Simulation summary

ordered MgSe$_{0.5}$S$_{0.5}$ (No. 115) by PET-OMat-S (machine-learned potential) → shear modulus (Hill average) 17.03 GPa, Young's modulus (Hill average) 45.83 GPa, energy of mixing from MgSe and MgS in the F-43m structure 8.057 meV/atom, Poisson's ratio (Hill average) 0.345, longitudinal speed of sound in a polycrystal 5.214 km/s, transverse speed of sound in a polycrystal 2.533 km/s
GeMg$_{4}$O$_{8}$Si (No. 156) by PBEsol0 → volume 10.5 Å³ per atom
LaYAg2 (Fm-3m), (110) surface, 5.2 Å film by DFT (LDA) (remark: doubtful: it includes the strain energy of another functional's geometry) → surface energy 1.00 J/m²
Ru$_{5}$YZr$_{4}$ (110) (No. 123), thickness t = 4.6 Å by DFT (r2SCAN) → surface energy 2.01 J/m²
CdPb$_{2}$Se$_{4}$Sn (No. 166), neutral interstitial Cu (Cu$_{\mathrm{i}}$), 32-site supercell, all Δμ = 0 relative to the elemental phases by DFT (r2SCAN) (remark: doubtful) → formation energy 1.18 eV
HfSbTe (No. 12), neutral Hf vacancy (V$_{\mathrm{Hf}}$), 30-atom supercell by hybrid DFT (HSE06) → density of states within about 0.4 eV of the Fermi level 0.262 states/eV per atom
YAgSi (Pnma) by DFT (r2SCAN) → volume 20.1 Å³ per atom
C$_{2}$Ga$_{2}$TaTi$_{3}$ (No. 156), C-site Cl (Cl$_{\mathrm{C}}$) (next to 6 Ti), 1/8 substitution by DFT-PBEsol → density of states within about 0.4 eV of the Fermi level 0.383 states/eV per atom
sodium nickel dioxide (NaNiO$_{2}$) (No. 14), (010) surface plane, thickness t = 9.0 Å by MACE-MPA-0 (machine-learned potential) → surface energy 1.21 J/m²
Ti6CN (P-31c), neutral C vacancy, 48-atom cell by hybrid DFT (HSE06) (remark: doubtful: the average over energy may be far from the value at the Fermi level itself, and can even change the other way) → density of states within about 0.4 eV of the Fermi level 0.519 states/eV per atom
C$_{3}$SiTa$_{2}$W$_{2}$ (010) (No. 12), thickness t = 6.1 Å by DFT (r2SCAN) → work function 4.61 eV
bixbyite diindium trioxide, In-site Ge (Ge$_{\mathrm{In}}$) (site 1 of 2), 1/16 substitution by DFT (r2SCAN) (remark: doubtful) → substitution energy 1.07 eV
CoNi$_{2}$, (001)-cut slab, around 12 Å thick, {111} surface in the parent cubic setting by DFT (r2SCAN) → work function 5.03 eV
Br$_{2}$Cl$_{6}$CsGe$_{2}$Rb$_{3}$ (No. 38) by PET-OMAD-S (machine-learned potential) → volume 32.3 Å³ per atom
ZrPd2Zn2, (100) film, about 11 Å thick (on the ordered crystal's own axes) by DFT-PBEsol → lattice constant a 2.840 Å, lattice constant b 7.356 Å, mean distance to the nearest neighbour 2.603 Å, height between the outermost atoms 9.562 Å
Cl$_{4}$Cs$_{2}$I$_{2}$Pd (No. 139), Cs-site Rb (Rb$_{\mathrm{Cs}}$), 1/8 substitution by DSH → theoretical widest gap near the Fermi level 1.827 eV, theoretical gap between filled and empty levels 1.827 eV
Co$_{2}$NiPd$_{3}$ (No. 8), Ni-site Ga (Ga$_{\mathrm{Ni}}$), 1/6 substitution by vdW-DF2 → density of states within about 0.4 eV of the Fermi level 1.227 states/eV per atom, spin polarisation near the Fermi level -63.07 %, net spin moment of the cell 28.95 μB, largest spin moment on one atom 1.852 μB
AlCoCuTi (No. 216) by DFT (LDA) → density of states within about 0.4 eV of the Fermi level 0.767 states/eV per atom
InLa$_{2}$Pd$_{3}$Sn$_{4}$ (No. 115), neutral In self-interstitial (In$_{\mathrm{i}}$), 30-atom supercell by hybrid DFT (HSE06) → density of states within about 0.4 eV of the Fermi level 0.335 states/eV per atom
HfSeTe (No. 164), 2D sheet, 1-layer slab by vdW-DF2 (remark: doubtful: the gap is so narrow that the bands may be crossed or inverted) → theoretical smallest direct gap 0.734 eV
LaPb (001) (No. 141), thickness t = 5.5 Å by hybrid DFT (HSE06) (remark: doubtful: it includes the strain energy of another functional's geometry) → surface energy 0.51 J/m²
Cs$_{2}$PdS$_{2}$ (010) (No. 71), thickness t = 18.4 Å by DFT (LDA) → surface energy 0.61 J/m²
RuTa$_{5}$ (No. 65) by DFT-PBEsol → theoretical band gap 0.00 eV
Pd2SeS3 (P21), Te substituting for Se, 1 in 4 by rVV10 → substitution energy 0.17 eV
Sr2Au (Pnnm), (001) surface, 9.0 Å film by BLYP → work function 2.43 eV
Ca$_{2}$Pt$_{3}$RhSi$_{4}$ (No. 21) by HISS → density of states within about 0.4 eV of the Fermi level 0.263 states/eV per atom
Cu$_{2}$FeGeSe$_{4}$ (No. 42) by DFT-PBEsol → lattice constant a 7.814 Å, lattice constant b 7.826 Å, lattice constant c 10.97 Å
C$_{2}$N$_{3}$Nb$_{3}$Ta$_{2}$ (No. 156), neutral N vacancy (V$_{\mathrm{N}}$) (site 2 of 3), 40-site supercell, all Δμ = 0 relative to the elemental phases by r2SCAN-L (remark: doubtful: it includes the strain energy of another functional's geometry) → formation energy 3.90 eV
matlockite-type calcium hydride chloride by hybrid DFT (HSE06) → theoretical widest gap near the Fermi level 5.033 eV, theoretical gap between filled and empty levels 5.033 eV
tetragonal SrRhPdP2 (100) (I-4m2), 8.3 Å film by hybrid DFT (HSE06) (remark: doubtful: it includes the strain energy of another functional's geometry) → surface energy 0.81 J/m²
CmO$_{2}$ (111) (No. 225), thickness t = 9.3 Å by DFT-PBEsol (remark: doubtful) → theoretical band gap 0.00 eV
keatite (silicon(IV) oxide), Si-site Al (Al$_{\mathrm{Si}}$) (site 1 of 2), 1/12 substitution by SevenNet-l3i5 (machine-learned potential) → substitution energy 1.95 eV